## free-standing rock-salt (Fm-3m) ZnO(110) slab with 10 cation layers, 2×2 slab, coverage of 3 H2O per 51 Å² on each face
LDA on r²SCAN+rVV10 geometries results
remark: not checked against measurements
excess energy over bulk wurtzite (space group P63mc) and isolated H2O at 0 K: 180.3 meV per cation
E_parent − E_wurtzite, wurtzite being P63mc: 216.6 meV per cation